Calculated properties

Boltzmann equation in r²SCAN predicts that O1 Si8 Y1 (R-3m) (temperature: 300) has a Tr(κL)/3 at room temperature from DFT (r2SCAN) and the Boltzmann transport equation of 31.41 W/m-K, a lattice thermal conductivity along the least conductive direction at room temperature (r2SCAN) of 13.91 W/m-K, a κL,max/κL,min (r2SCAN, 300 K) of 2.9, a mean fractional phonon linewidth ⟨Γ/ω⟩ at room temperature from r²SCAN of 0.6 % and an off-diagonal share of the lattice thermal conductivity at room temperature from r2SCAN Boltzmann transport of 1.41 %.

Boltzmann equation in r²SCAN+rVV10 gives MgCdSb4 (F222) (temperature: 300) a Tr(κL)/3 at room temperature from DFT (r2SCAN) and the Boltzmann transport equation of 1.78 W/m-K, a r2SCAN BTE phonon thermal conductivity κph in the direction of poorest heat conduction at room temperature of 1.52 W/m-K, a ratio of maximum to minimum directional lattice thermal conductivity at room temperature from the Boltzmann transport equation with the r2SCAN functional of 1.46, a ⟨Γ/ω⟩ (phonon BTE, r2SCAN, 300 K) of 1.58 % and an off-diagonal share of the lattice thermal conductivity at room temperature from r2SCAN Boltzmann transport of 6.22 %.